PBEsol ΔSCF on r2SCAN+rVV10 geometries gives a surface Ga atom (bonded to 3 O, and to N of the adsorbate; 1.1 Å below the adsorbate-free surface's top heavy atom) beside the adsorbed product of the step O-Zr(C5H5)(NMe2)2* + H2O → O-Zr(C5H5)(NMe2)(OH)* + HNMe2 (earlier: ZrCp(NMe2)3 binds at O-H and loses NMe2 as HNMe2) on amorphous InGaZnO4 with 6.9 OH groups/nm² (adsorption density 0.86 nm⁻²) (remark: its lab check passed, but had no case like this; one small patch, and a learned potential made the glass; the surface is metastable, as it has a lower form; its calibration, in a metal, may not carry over; the product may have lower forms) a Ga 2p3/2 core-level binding energy (CLBE, from the surface's pre-adsorption vacuum level, aligned to one measured peak) of 1121.70 eV.
r2SCAN ΔSCF on r2SCAN+rVV10 geometries gives a surface Ga atom (bonded to 3 N, and to Cl of the adsorbate; 0.2 Å below the adsorbate-free surface's top heavy atom; one of 2 alike) beside reacted SiCl4 (split into Cl3Si (on Ga and N) and Cl (on Ga)) on clean GaN(10-10) (adsorption density 1.01 nm⁻²) (remark: its lab check passed, but had no case like this; its calibration, in a metal, may not carry over; other products may be lower) a Ga 2p3/2 core-level binding energy (CLBE, from the surface's pre-adsorption vacuum level, aligned to one measured peak) of 1121.99 eV.
HSE06 ΔSCF on r2SCAN+rVV10 geometries gives a surface Ga atom (bonded to 3 O, and to F of the adsorbate; 0.1 Å below the adsorbate-free surface's top heavy atom; one of 3 alike) beside intact adsorbed MoF6 on clean (010) surface of β-Ga2O3 (adsorption density 0.73 nm⁻²) (remark: its lab check passed, but had no case like this; the surface is metastable, as it has a lower form; partly dissociated, with a bond stretched by over 18%; its calibration, in a metal, may not carry over; at best metastable, as a reacted form is lower; a bond of the surface opens) a Ga 2p3/2 core-level binding energy (CLBE, from the surface's pre-adsorption vacuum level, aligned to one measured peak) of 1123.11 eV.